Simulation summary

When a Zn atom (bonded to 4 O; 2.54 Å from the defect) at an O vacancy (charge +2; the missing O was bonded to 1 In and 3 Zn; nearest metals In at 2.3 Å, Zn at 2.4 Å, Zn at 2.5 Å, Zn at 2.7 Å and Zn at 3.3 Å) in amorphous In-Zn oxide (In:Zn = 1:2) is calculated with r²SCAN (remark: not checked against measurements; a learned potential made the glass; without the cell's charged background, about 0.2 eV higher per unit of positive charge; with the core hole its sign may differ), the Zn 1s XPS binding energy shift (initial-state approximation) referenced to the mean of all Zn sites in the defect-free film is 0.48 eV and the initial-state chemical shift of the Zn 1s XPS binding energy from the same atom's defect-free value is 0.41 eV.

When a Zn atom (bonded to 5 O; 3.72 Å from the defect) at an O vacancy holding one H (charge -1; as H on metal; the missing O was bonded to 3 In and 1 Ga; nearest metals Ga at 1.5 Å, Zn at 1.9 Å, Ga at 2.2 Å, Zn at 3.2 Å and Ga at 3.3 Å) in amorphous InGaZnO4 is calculated with r²SCAN (remark: not checked against measurements; a learned potential made the glass; metals trap two of the electrons, and in HSE06 such forms are almost never as stable as charge +1; without the cell's charged background, about 0.2 eV higher per unit of positive charge; with the core hole its sign may differ), the Zn 1s XPS binding energy shift (initial-state approximation) referenced to the mean of all Zn sites in the defect-free film is 0.07 eV and the initial-state chemical shift of the Zn 1s XPS binding energy from the same atom's defect-free value is -0.18 eV.